Simulation summary

Within r²SCAN, Cd6S5Se (C2/m, No. 12) is found to have a mean bond length between the Cd site and its 6 nearest neighbours of 2.747 Å.

Pb3Sn2CdTe6 (C2/m) was studied in r²SCAN, where its mean bond length between the Cd site and its 6 nearest neighbours equals 3.100 Å.